H in place of one Si atom 1.6 Å below the Ni/Si-terminated NiSi(010) surface, axes b < a < c, H sits at the side of the vacancy, whose formation is included by rev-vdW-DF2 (remark: metastable, as a structure with a displaced host atom lies lower) → height of H above the clean surface's top atoms 0.54 Å, displacement of H from the lattice site 2.20 Å, distance from H to the nearest Ni 1.60 Å, Bader charge of H -0.23 e, largest displacement of a host atom 0.75 Å
subsurface H interstitial in Cu(100), weakest-bound of 9 H_ads per cell (15.4 nm⁻²) taken to its lowest-energy site with depth between 2.15 and 4.3 Å, the rest remaining H_ads by rev-vdW-DF2 (remark: metastable, as a structure with another adatom moved lies lower) → height of H above the clean surface's top atoms -3.49 Å, distance from H to the nearest Cu 1.84 Å, distance from H to the nearest other H of the layer 4.85 Å, Bader charge of H -0.21 e